Simulation summary

When F on O's site in amorphous In-Ga-Zn oxide (In:Ga:Zn = 2:1:1) (at an O site originally bonded to In at 2.02 Å, In at 2.06 Å, In at 2.12 Å, Fermi level at the conduction band minimum, against ½F2 and ½O2) is calculated with HISS (remark: a learned potential made the glass; not checked against measurements; one site in one model), the formation energy of the defect in the +1 charge state is -1.19 eV. When CH3C(C)O on Ru(10-15) is calculated with rev-vdW-DF2 (remark: this method missed its lab check), the formation energy relative to CH4(g), H2O(g) and H2(g) is 1.66 eV. We ran r²SCAN+rVV10//rev-vdW-DF2 on CH2CC on Mo(110) (remark: the same calculation in rev-vdW-DF2 missed its lab check) and found that its ΔE_f [CH4(g)/H2(g) reference] is 2.62 eV. We ran HSE06 hybrid DFT on interstitial H near the interface of nitrided SiO2 on 4H-SiC(11-20) (3.8 Å into the 4H-SiC from interface 2, bonded to 1 C + 1 Si at charge +1, bonded to 3 Si at charge -1, Fermi level at the VBM of 4H-SiC, against H2 molecules) (remark: one site in one model; not checked against measurements) and found that its formation energy, charge state +1 is 0.56 eV, its formation energy, charge state 0 is 3.01 eV and its formation energy, charge state -1 is 4.17 eV. We ran r²SCAN+rVV10//rev-vdW-DF2 on AlBrCl adsorbed on Al3Sc(111) exposing both Al and Sc atoms (remark: the same calculation in rev-vdW-DF2 missed its lab check) and found that its formation energy referenced to solid Al and gas-phase HBr, HCl and H2 is -3.46 eV. We ran rev-vdW-DF2 on C2H5 on Ir(211) (remark: this method missed its lab check) and found that its ΔE_f [CH4(g)/H2(g) reference] is 0.29 eV. We ran RPBE//rev-vdW-DF2 on CHCCHC on Ni(111) (remark: the same calculation in rev-vdW-DF2 missed its lab check) and found that its ΔE_f [CH4(g)/H2(g) reference] is 6.37 eV. When O interstitial in 1:3:6 (In:Ga:Zn) amorphous In-Ga-Zn oxide (at a site where it rests at charge 0 as a peroxide ion, with O bonded to Ga at 1.92 Å, Zn at 2.13 Å, Zn at 2.19 Å, and O bonded to Zn at 2.08 Å, Ga at 2.08 Å, Fermi level at the conduction band minimum, against ½O2) is calculated with r2SCAN meta-GGA (remark: a learned potential made the glass; not checked against measurements, and a related check on crystals missed; one site in one model; includes a lasting rearrangement of the glass), the formation energy of the defect in the -2 charge state is -1.43 eV.